{"compound": "Mn3Pd", "space_group": "P-6m2", "method": "revPBE", "remark": "doubtful", "DOS near E_F (about ±0.2 eV) [states/eV per atom]": 1.276, "mean Fermi speed [10⁵ m/s]": 2.497, "spin polarisation in the vicinity of the Fermi level [%]": 6.36, "max. atomic spin moment m_s [μ_B]": 1.043}
{"compound": "tetragonal O6SnSr2Ti", "space_group": "P4/mmm, #123", "method": "DFT-PBEsol", "average volume per atom [Å³/atom]": 12.7}
{"compound": "trigonal BiGaGe2S5", "space_group": "P3m1, #156", "method": "revTPSS", "DOS near E_F (about ±0.2 eV) [states/eV per atom]": 0.212}
{"compound": "orthorhombic NbSe8TaW2", "space_group": "Pmm2, #25", "system": "-3.6% biaxial strain in the (010) plane", "method": "DFT (LDA)", "DOS near E_F (about ±0.4 eV) [states/eV per atom]": 0.406}